Compound & Case & Theory & Remark & Result \\
\hline
Ga vacancy near the interface of SiO₂ on polar Al₀.₂₅Ga₀.₇₅N & 0.8 Å into the Al0.25Ga0.75N from interface 1, the metal face, (0001), of Al0.25Ga0.75N against SiO2, at a site bonded to 3 N + 1 O & HSE06 & one site in one model; a metastable level; includes a wider rearrangement of the stack; this method missed its lab check & defect transition level (+1/0) above E_V of Al₀.₂₅Ga₀.₇₅N 2.26 eV; conduction band minimum of Al₀.₂₅Ga₀.₇₅N minus the (+1/0) charge transition level 1.46 eV; E(+1/0) − E_V, with E_V of amorphous SiO₂ 3.24 eV; depth of the (+1/0) defect level below the conduction band edge of amorphous SiO₂ 4.24 eV \\
substitutional Ga on the Si site near the interface of Si₃N₄ on the polar faces of Al₀.₂₅Ga₀.₇₅N & 2.8 Å into the amorphous Si3N4 from interface 2, the N face, (000-1), of Al0.25Ga0.75N against Si3N4, at a site bonded to 4 N & r2SCAN & one site in one model; a metastable level in HSE06; not converged with the cell's size; the same calculation in HSE06 missed its lab check & defect transition level (0/-1) above E_V of Al₀.₂₅Ga₀.₇₅N 1.08 eV \\
interstitial H near the Al₂O₃/Al₀.₂₅Ga₀.₇₅N(0001) interface & z = 4.8 Å into the a-Al₂O₃ from interface 1, Al₀.₂₅Ga₀.₇₅N Ga face (0001) against amorphous Al₂O₃, coordination 1 O (q = +1) and 1 Al (q = -1) & TASK & one site in one model; the same calculation in HSE06 missed its lab check & defect transition level (+1/-1) above E_V of Al₀.₂₅Ga₀.₇₅N 2.79 eV \\